With vdW-DF-C09, we obtain for an O-for-N substitution (ON) (3-fold site) in h-W2N3 (1-in-24 replacement) (remark: doubtful: it includes the strain energy of another functional's geometry) a substitution energy of -2.8 eV.
Calculations on a Cd-for-Sc substitution (CdSc) (site 2 of 4) in rhombohedral Sr3Sc4O9 (space group R3) (1-in-8 replacement) with PET-OMat-S (machine-learned potential) yield a substitution energy of 7.3 eV.
Calculations on a Sn-for-As substitution (SnAs) in hexagonal Zr5Pb3As (space group P6_3/mcm) (1-in-4 replacement) with DFT-r2SCAN yield a substitution energy of 1.9 eV.
With DFT-HSE06, we obtain for a Pb-for-As substitution (PbAs) in triclinic Ti2NiAs (space group P-1) (1-in-8 replacement) a substitution energy of 3.3 eV.
With DFT-r2SCAN, we obtain for Cr substituting for V (8-fold site) in V5BGe3 (space group P63/mcm) (1 in 20) a substitution energy of 1.0 eV.
Calculations on a Sn-for-S substitution (SnS) in CdI2-type SiS2 (space group P-3m1) (1-in-48 replacement) with optB88-vdW (remark: doubtful: it includes the strain energy of another functional's geometry) yield a substitution energy of 3.3 eV.
With r2SCAN+rVV10, we obtain for a Ge-for-Si substitution (GeSi) in orthorhombic CaLaGaSi (space group Amm2) (1-in-7 replacement) a substitution energy of -0.3 eV.
Calculations on a Zr-for-Ta substitution (ZrTa) in tetragonal TaRu3Al2 (space group P4/mmm) (1-in-4 replacement) with r2SCAN+SOC yield a substitution energy of 0.3 eV.
With MACE-MPA-0 (machine-learned potential), we obtain for a Cl-for-O substitution (ClO) (5-fold site) in trigonal Ba4Ir2O9 (space group P-3m1) (1-in-18 replacement) a substitution energy of 0.5 eV.
With DFT-PBEsol, we obtain for a W-for-Sn substitution (WSn) in chalcopyrite CdSnP2 (1-in-8 replacement) (remark: doubtful) a substitution energy of 1.8 eV.
With PET-OMat-S (machine-learned potential), we obtain for a P-for-Se substitution (PSe) (site 2 of 6) in trigonal HfZrTaSe6 (space group P3m1) (1-in-24 replacement) (remark: doubtful: it includes the strain energy of another functional's geometry) a substitution energy of 1.7 eV.
Calculations on a Br-for-B substitution (BrB) in α-MoB2 (1-in-16 replacement) with DFT (LDA) (remark: doubtful: it includes the strain energy of another functional's geometry) yield a substitution energy of 6.1 eV.